DFT results

r²SCAN predicts that In-doped 3C-SiC (F-43m) with 3.7% of the C sites substituted (1.8×10²¹ cm⁻³) (periodic array of neutral dopants, at the undoped r2SCAN lattice, no spin-orbit coupling) (remark: not checked against measurements) has a computed mean energy of the minority-spin In p level in the gap (above the valence band edge) of 1.73 eV, a computed bottom of the minority-spin In p level in the gap (above the valence band edge) of 0.88 eV, a computed top of the minority-spin In p level in the gap (above the valence band edge) of 2.35 eV, a filling of the minority-spin In p level in the gap of 79 % and a share on In of the minority-spin In p level in the gap of 31 %.
TASK on r2SCAN geometries predicts that 3C-SiC (F-43m) with In on 3.12% of the C sites (1.5×10²¹ cm⁻³) (periodic array of neutral dopants, at the undoped r2SCAN lattice, no spin-orbit coupling) (remark: not checked against measurements) has a computed mean energy of the minority-spin In p level in the gap (above the valence band edge) of 1.93 eV, a computed bottom of the minority-spin In p level in the gap (above the valence band edge) of 1.55 eV, a computed top of the minority-spin In p level in the gap (above the valence band edge) of 2.24 eV, a filling of the minority-spin In p level in the gap of 66 % and a share on In of the minority-spin In p level in the gap of 31 %.